Calculated properties

With r²SCAN, we obtain for a HfRhGe(10$\bar{1}$1) slab [P$\bar{6}$2m] a surface energy of 2.00 J/m².
With r²SCAN, we obtain for the (100) surface of Nb2CuSi2 [P4/mbm] a surface energy of 1.78 J/m².
As measured, Sn (I41/amd) has a mean surface energy of 0.673 J/m² (at melting point, in vacuum, zero creep). With r²SCAN+rVV10, we obtain for a beta-Sn(101) slab [I4$_1$/amd] a surface energy of 0.64 J/m².
Calculations on the (10-11) surface of Ba3Ti3O6(BO3)2 [P-62m] with r²SCAN yield a surface energy of 0.93 J/m².
With r²SCAN, we obtain for a La$_{27}$RuIr$_{17}$(01$\bar{1}$) slab [P1] a surface energy of 0.77 J/m².
Calculations on the (111) surface of NaSbI4 [P2/c] with r²SCAN+rVV10 yield a surface energy of 0.21 J/m².
Calculations on a TaV$_2$C$_2$(0001) slab [R$\bar{3}$m] with LDA yield a surface energy of 2.53 J/m².
Calculations on a NdB$_6$(111) slab [Pm$\bar{3}$m] with r²SCAN yield a surface energy of 1.55 J/m².
With r²SCAN, we obtain for a BaHf(BO$_3$)$_2$(0001) slab [R$\bar{3}$c] a surface energy of 0.73 J/m².
With r²SCAN+rVV10, we obtain for the (211) surface of CaCdSi2P4 [I-4] a surface energy of 0.89 J/m².
Calculations on the (001) surface of Zr3InN [Cmcm] with LDA yield a surface energy of 1.97 J/m².
With r²SCAN+U, we obtain for the (111) surface of Sr15PbCo8Nb8O48 [F-43m] (no spin) a surface energy of 1.74 J/m².
Calculations on a CsBiO$_2$(110) slab [C2/c] with r²SCAN yield a surface energy of 0.21 J/m².
Calculations on the (001) surface of Cu2CdSnTe3S [Cm] with r²SCAN+rVV10 yield a surface energy of 0.41 J/m².
With r²SCAN+rVV10, we obtain for the (201) surface of Hg3InI4 [Cmcm] a surface energy of 0.19 J/m².
With r²SCAN, we obtain for a Zn$_2$Ga$_2$O$_5$(21$\bar{3}$0) slab [P6$_3$/mmc] a surface energy of 1.04 J/m².